{"compound": "Co6Nb7 mu phase", "system": "+1.5% uniaxial strain along [11-20], other dimensions held", "method": "DFT (r2SCAN)", "average nearest-neighbor distance [Å]": 2.535, "min. Nb–1NN distance [Å]": 2.504, "longest Nb–X distance (X = first-shell neighbor) [Å]": 3.176}
{"compound": "intermetallic RhCo3Ni2", "space_group": "Amm2, No. 38", "system": "+2.4% biaxial strain in the (001) plane, other dimensions held", "method": "DFT (PBEsol)", "average nearest-neighbor distance [Å]": 2.503, "min. Ni–1NN distance [Å]": 2.487, "longest Ni–X distance (X = first-shell neighbor) [Å]": 2.653}